PET-MAD-S 1.6 (machine-learned potential) gives orthorhombic BeZn3TeS3 (space group Ima2) a Voigt–Reuss–Hill shear modulus of 35.82 GPa, a VRH Young's modulus of 91.61 GPa, a max. Γ phonon freq. (computed cell) of 489.9 cm-1, an E − E(R3m ordering) of 9.116 meV per atom, an isotropic Poisson ratio (VRH) of 0.279 and a longitudinal sound speed in the polycrystalline material of 5.158 km/s.
PET-OMAD-S (machine-learned potential) gives trigonal Ga2AlAs2Bi (space group P3m1) (at the lattice parameters of Ga2AlAs2Sb) a Voigt–Reuss–Hill shear modulus of 26.02 GPa, a VRH Young's modulus of 68.53 GPa, a C11 of 94.41 GPa, a C12 of 46.96 GPa, a C13 of 39.39 GPa and a C33 of 122.7 GPa.
DFT (PBEsol) gives CTAS (Ca3Al3Si2TaO14) a Voigt–Reuss–Hill shear modulus of 44.96 GPa, a VRH Young's modulus of 118.7 GPa, a C11 of 151.5 GPa, a C12 of 76.56 GPa and a C13 of 78.97 GPa.
r2SCAN+rVV10 predicts that CoCl3 (space group R-3) has a Voigt–Reuss–Hill shear modulus of 18.12 GPa, a VRH Young's modulus of 45.54 GPa, a C11 of 104.6 GPa, a C12 of 26.96 GPa and a C13 of 8.27 GPa.
PET-OMAD-S (machine-learned potential) gives cubic KBiN2 (space group Fd-3m) a Voigt–Reuss–Hill shear modulus of 9.52 GPa, a VRH Young's modulus of 26.42 GPa, a C11 of 42.10 GPa, a C12 of 37.51 GPa, a C44 of 21.95 GPa and an isotropic Poisson ratio (VRH) of 0.387.
r2SCAN+rVV10 gives CdCl2-type CoCl2 (space group R-3m) a Voigt–Reuss–Hill shear modulus of 14.32 GPa, a VRH Young's modulus of 37.07 GPa, a C11 of 83.89 GPa, a C12 of 31.86 GPa, a C13 of 11.42 GPa and a C33 of 32.00 GPa.
SevenNet-l3i5 (machine-learned potential) predicts that Ti7Cr6 (space group R-3m) has a Voigt–Reuss–Hill shear modulus of 32.99 GPa, a VRH Young's modulus of 92.77 GPa, a C11 of 241.0 GPa, a C12 of 168.0 GPa, a C13 of 124.2 GPa and a C33 of 194.6 GPa.
DFT (PBEsol) gives rhombohedral NaCdF3 (space group R3c) a Voigt–Reuss–Hill shear modulus of 20.30 GPa, a VRH Young's modulus of 54.48 GPa, a C11 of 89.82 GPa, a C12 of 50.60 GPa and a C13 of 44.30 GPa.